Within r2SCAN+rVV10, one triplet O2 molecule in Na₂Si₂O₅ in the amorphous state (at one cell's bottleneck, in a ring of 4 Na, 2 Si and 6 O atoms, centred 1.42 Å from the nearest atom of the undisturbed glass, closest contact O to O 2.56 Å) (remark: not checked against measurements; a learned potential made the glass; bonds of the glass change; the search can miss sites where the gas takes an electron or reacts) is found to have an activation energy for permeation, from the gas phase to the top of the easiest path through the glass of 0.77 eV, an E_TS − E_min for diffusion (TS: highest point of the easiest path through the glass, min: lowest-energy site) of 1.08 eV and a ZPE correction to the permeation barrier of 0.04 eV.
Within DFT (r2SCAN), a Zn atom (bonded to 5 O; 3.82 Å from the defect) at an O vacancy holding one H (charge -1; as H on metal; the missing O was bonded to 1 In and 3 Zn; nearest metals Zn at 1.9 Å, Zn at 2.0 Å, Zn at 2.1 Å, In at 2.2 Å and Zn at 3.1 Å) in amorphous In-Zn oxide (In:Zn = 1:3) (remark: not checked against measurements; a learned potential made the glass; it may ionize in a larger cell; metals trap two of the electrons, and in HSE06 such forms are almost never as stable as charge +1; without the cell's charged background, about 0.2 eV higher per unit of positive charge; with the core hole its sign may differ) is found to have an initial-state Zn 1s binding energy relative to the average for zinc in the defect-free film of -0.17 eV and an initial-state contribution to the Zn 1s binding energy shift, referenced to the same atom with no defect present of 0.05 eV.
the reaction HCl* → Cl* + H* on Ni-terminated δ-Ni2Si(100) (axes b < a < c) precovered with 5.7 Cl per nm² (in-plane cell area 1.05 nm²) was studied in optB88-vdW//rev-vdW-DF2 (remark: not checked against measurements; an adsorbed state may be short-lived), where its energy change of the surface reaction, each species adsorbed on its own equals -0.43 eV.
F⁻-induced Si–Ge bond scission in the SiGe model cluster Si(OH)F₂-GeH₃ in water (plus 3 explicit H2O, etchant conc. 1 M, proceeding associatively on a path other than the lowest found) was studied in LC-ωPBE-D3(BJ)/SMD//B3LYP-D4 (remark: this method missed its lab check; ωB97M-V's barriers for Ge and SiGe are far above those from measured etch rates), where its activation free energy at 25 °C (largest rise from the reactants or any earlier minimum) equals 76.6 kJ mol⁻¹.
Within DD-r2SCAN, carbon substituting for oxygen (C_{O}) in o-HfO₂ (No. 29) (at the O site with 3 Hf neighbors (average distance 2.10 Å), spin moment 0 μB in the 0 charge state and 1 μB in the -1 charge state, with the -1 charge state in a metastable structure) is found to have a mass-weighted atomic displacement between the relaxed 0 and -1 charge states of 5.81 amu^½ Å and a maximum ionic displacement between the 0 and -1 charge states of 0.64 Å.
An O atom (bonded to 2 In and 2 Zn; 3.45 Å from the defect) at an O vacancy (charge +2; the missing O was bonded to 2 In and 2 Zn; nearest metals Zn at 2.2 Å, Zn at 2.2 Å, Ga at 2.7 Å, In at 2.8 Å and In at 2.9 Å) in amorphous multicomponent oxide with In, Ga and Zn cations in a mole ratio of 1:1:4 was studied in DFT (r2SCAN) (remark: not checked against measurements; a learned potential made the glass; without the cell's charged background, about 0.2 eV higher per unit of positive charge; with the core hole its sign may differ), where its initial-state O 1s binding energy relative to the average for oxygen in the defect-free film equals 0.28 eV and its initial-state contribution to the O 1s binding energy shift, referenced to the same atom with no defect present equals 0.16 eV.
A Zn atom (bonded to 4 O; 3.36 Å from the defect) at interstitial H (charge -1; as H on metal; nearest metals Ga at 1.7 Å, Zn at 1.7 Å, Ga at 2.6 Å, Zn at 2.9 Å and Zn at 3.3 Å) in amorphous Ga-Zn oxide (Ga:Zn = 1:2) was studied in DFT (r2SCAN) (remark: not checked against measurements; a learned potential made the glass; usually not the lowest form at this charge; without the cell's charged background, about 0.2 eV higher per unit of positive charge; with the core hole its sign may differ), where its initial-state Zn 1s binding energy relative to the average for zinc in the defect-free film equals -0.04 eV and its initial-state contribution to the Zn 1s binding energy shift, referenced to the same atom with no defect present equals 0.15 eV.
acetic-acid-assisted hydrolysis of the Si-O bond in SiF₃-OSiH₃, a cluster model of SiO₂, in aqueous solution (3 additional explicit water molecules, 1 M etchant, associative mechanism) was studied in LC-ωPBE-D3(BJ)/SMD//B3LYP-D4 (remark: this method missed its lab check; the change with temperature is unreliable), where its log10(k_Eyring/s⁻¹) per bond at 80 °C with 1 mol/L etchant equals 7.2.
A fluorine–tin defect pair (F_{O}–Sn_{Si}) in alpha-quartz SiO₂ (No. 154) (M_tot = 1 μ_B at q = 0, M_tot = 0 μ_B at q = -1, metastable state at q = 0) was studied in HISS (remark: it has rearranged away from the named sites; such values missed their lab check), where its vertical PL energy, conduction band electron captured by the defect at q = 0 equals 2.29 eV, its vertical optical ionization energy, electron to the conduction band, initial charge state -1 equals 5.44 eV, its vertical PL energy, valence band hole captured by the defect at q = -1 equals 3.53 eV and its E_abs for hole photoemission to the valence band from q = 0 (vertical) equals 6.68 eV.
Migration of the chlorine interstitial in Ti (No. 194) was studied in RPBE on rescaled r2SCAN geometries (remark: not checked against measurements), where its activation energy for migration in the (001) plane neglecting zero-point energy equals 1.15 eV and its ZPE-corrected (001) in-plane migration barrier (ZPE from r2SCAN) equals 1.13 eV.
Within r2SCAN+rVV10, the etch step (*N)SiF3 + Cl2(g) → *NCl + SiClF3(g) (Cl2 breaking the last Si-N back bond; once the site has reacted with 2 HF; the site also has a dative bond) on β-Si3N4(0001) with 6.0 NH2 and 6.0 NH per nm² (1.50 nm² cell) (remark: the reference surface relaxed to a lower form) is found to have a ΔZPE for reactant adsorption of 0.02 eV.
La-substituted cubic SrTiO₃ (Pm-3m) ([La] = 6.2×10²⁰ cm⁻³, 3.7% of Sr sites) (periodic dopants in charge state q = 0, undoped lattice parameters from r2SCAN, w/o SOC) was studied in TASK on r2SCAN geometries (remark: the same calculation in HSE06 missed its lab check; forms that distort the whole host were lower), where its E_F − E_VBM equals 2.890 eV, its electron optical mass equals 0.755 mₑ and its intraband plasma frequency equals 1.07 eV.